* BaTaAsO₆ (P312): r2SCAN Ba 5p electron count per atom (filled states) 5.9, occupied Ba 5p band centre relative to the VBM -9.96 eV, Ta 5d electron count per atom (filled states) 2.3, occupied Ta 5d band centre relative to the VBM -3.33 eV, As 4s electron count per atom (filled states) 0.6, occupied As 4s band centre relative to the VBM -8.55 eV
* Na3Ag3MgBr8 (R-3m): r²SCAN+rVV10 hull distance 20 meV/atom, energy of cohesion 2.99 eV atom⁻¹, calculated density 4.53 g/cm³
* Zn₂Ga₈Sn (Cmmm): r2SCAN R(450 nm) 75 %, R(550 nm) 77 %, R(633 nm) 78 %, R(650 nm) 78 %
* LiGdPt₄ (F4̄3m): r2SCAN Fermi-level DOS including spin-orbit effects 0.76 per eV per atom
* ScZr₂Te₄ (C2/m): r²SCAN+rVV10 elastic tensor component C11 114 GPa, elastic tensor component C12 30.5 GPa, elastic tensor component C13 35.5 GPa, elastic tensor component C22 101 GPa, elastic tensor component C23 43.9 GPa, elastic tensor component C33 108 GPa
* Ca₂Cu₂HfS₅ (C2/m): r2SCAN elastic tensor component C46 7.8 GPa
* Tl₂Hg₂Se₂S (P1̄): r²SCAN+rVV10 formation energy from the elements -0.28 eV atom⁻¹
* tetrafluoromethane (C2/c): r²SCAN+rVV10 electron effective mass 0.66 m₀
* Fe3O4 (Cmcm): r²SCAN+U hull distance 91 meV/atom, calculated density 5.56 g/cm³ [measured: Fe3O4 (Fd-3m): density = 5.18 g/cm³ (298 K)]
* barium hexafluoroiridate(IV) (R3̄m): r2SCAN hole effective mass m_h* in the (001) plane 13 m₀, c-axis hole effective mass 17 m₀
* FrK₂Br₃ (P3̄m1): r²SCAN with spin–orbit coupling valence-band spin splitting Δ_v 0.00 meV, spin-splitting parameter α of the valence band 0.00 eV Å, conduction band spin-splitting energy 0.00 meV, SOC-induced spin-splitting parameter α (conduction band) 0.00 eV Å
* LaPtSbO₆ (P312): GW (G0W0 from r²SCAN) calculated smallest direct gap 4.67 eV, quasi-particle pole strength at the valence band top 0.77, QP weight at the CBM 0.79, bandgap calculated with spin–orbit coupling (SOC) 4.42 eV, calculated lowest direct bandgap including spin-orbit interaction 4.45 eV
* LiAgUCl₆ (P3̄1c): r²SCAN+U EFG V_zz (Cl) -5.12 ×10²¹ V/m², Cl-site field-gradient asymmetry parameter 0.99, Cl quadrupolar coupling magnitude 10.1 MHz, highest Cl NQR frequency 5.82 MHz
* K2NaScCl6 (P21/c): r²SCAN+rVV10 shifted to the HSE06 gap static refractive index n(0) 1.67, high-frequency relative permittivity 2.80, n(589 nm) 1.70, optical birefringence (λ → ∞) 0.003, Δn(589 nm) 0.004, Abbe's number 38
* Nb₂V₃Cr (R3̄m): r2SCAN Nb 4d electron count per atom (filled states) 4.2, occupied Nb 4d band centre relative to E_F -1.60 eV, V 3d electron count per atom (filled states) 3.9, occupied V 3d band centre relative to E_F -1.34 eV, Cr 3d electron count per atom (filled states) 5.2, occupied Cr 3d band centre relative to E_F -1.39 eV
* NiZr₂Se₆ (C2/m): r²SCAN+rVV10 EFG V_zz (Ni) -6.59 ×10²¹ V/m², Ni-site field-gradient asymmetry parameter 0.52, Ni quadrupolar coupling magnitude 25.8 MHz, highest Ni NQR frequency 13.5 MHz, EFG V_zz (Zr) 3.74 ×10²¹ V/m², Zr-site field-gradient asymmetry parameter 0.41
* BP₄S₃Br₃ (P2₁/m): r²SCAN+rVV10 calculated band gap E_g 2.77 eV
* Li₂Cd₂TeO₆ (C2/m): r²SCAN shifted to the HSE06 gap threshold energy for direct absorption of 1 per micrometer 4.23 eV, calculated E_onset − E_g 0.83 eV, threshold energy for direct absorption of 10 per micrometer 5.06 eV, direct optical absorption coefficient α at λ = 589 nm 0.00 per μm, photovoltaic efficiency limit of a 0.5 μm film from direct optical transitions 0.0 %
* LiUZrS₄ (Imma): r2SCAN first-neighbor distance r(Li–S) 2.46 Å, first-neighbor distance r(Zr–S) 2.59 Å, first-neighbor distance r(U–S) 2.74 Å
* K₂VP₂S₇ (C2/m): r²SCAN+rVV10 energy separation to the next valence band of the same spin 0.18 eV
* CaZnTi2O6 (C2/c): r²SCAN shifted to the HSE06 gap threshold energy for direct absorption of 1 per micrometer 5.18 eV, calculated E_onset − E_g 0.03 eV, threshold energy for direct absorption of 10 per micrometer 5.54 eV, direct optical absorption coefficient α at λ = 589 nm 0.00 per μm, photovoltaic efficiency limit of a 0.5 μm film from direct optical transitions 0.0 %
* Rb₂AgYbCl₆ (Fm3̄m): r²SCAN+rVV10 formation energy from the elements -2.07 eV atom⁻¹
* NbCoAu (Cmcm): r2SCAN (remark: metallic, and in good metals electrons carry most of the heat) Pugh's ductility index (B/G) 2.86, speed of longitudinal sound waves 4.56 km s⁻¹, shear sound velocity 2.23 km s⁻¹, Debye-averaged speed of sound 2.50 km s⁻¹, Debye temp. 300 K, κ_L,min 0.81 W m⁻¹ K⁻¹
* Zr5Ge2Te2 (Cmce): r2SCAN EFG V_zz (Ge) 6.07 ×10²¹ V/m², Ge-site field-gradient asymmetry parameter 0.25, Ge quadrupolar coupling magnitude 28.8 MHz, highest Ge NQR frequency 4.77 MHz, EFG V_zz (Te) 7.38 ×10²¹ V/m², Te-site field-gradient asymmetry parameter 0.93